Task: estimate the r2SCAN+rVV10 result for a surface Si atom (bonded to 4 O, and to N of the adsorbate; 1.5 Å below the adsorbate-free surface's top heavy atom) beside intact adsorbed imidazole on surface of dried amorphous SiO2, with exposed Si atoms under strain and 1.4 free OH per square nanometre (coverage 0.69 per nm²) (remark: one small patch, and a learned potential made the glass; the surface is metastable, as it has a lower form).
Answer: d_min(Si–O) 1.69 Å, largest bond length d(Si–O) 1.74 Å and Si–N bond length to the adsorbate 1.87 Å